* KBBr₄ (I4₁/a, no. 88): r2SCAN+rVV10 density 3.46 g/cm³, cohesive energy 3.20 eV/atom
* LaCu₄PO (Cmcm, no. 63), wavelength: 633, thickness: 10: r2SCAN+rVV10, from the optical spectrum plasma energy of the free electrons 3.70 eV